Simulation summary

WNi<sub>6</sub>Ga in P4/mmm, neutral missing Ga atom (VGa), 32-atom cell by r2SCAN -> mean radial shift ⟨Δr⟩ of the defect's first neighbours (negative if inward) -0.023 Å, maximum atomic displacement in the host lattice 0.033 Å
AuCoS<sub>2</sub> (010) in P2/c, 16.6 Å film by r2SCAN -> IP 5.10 eV